First-principles data

Al₃NiN (Pm-3m, no. 221) (at the lattice parameters of Fe₃NiN) was studied in PBEsol, where its net moment equals 0.00 μB/atom.